DFT results

An O atom (bonded to 2 In and 1 Ga; 3.44 Å from the defect) at interstitial H (charge -1; as H on metal; nearest metals Ga at 1.6 Å, In at 2.1 Å, In at 2.7 Å, Zn at 3.3 Å and In at 3.4 Å) in amorphous InGaZnO<sub>4</sub> (a-InGaZnO<sub>4</sub>) was studied in r²SCAN (remark: not checked against measurements; a learned potential made the glass; usually not the lowest form at this charge; without the cell's charged background, about 0.2 eV higher per unit of positive charge; with the core hole its sign may differ), where its initial-state O 1s binding-energy shift (relative to its element's mean in the defect-free film) equals 0.06 eV and its initial-state O 1s binding-energy shift (relative to the same atom without the defect) equals 0.11 eV.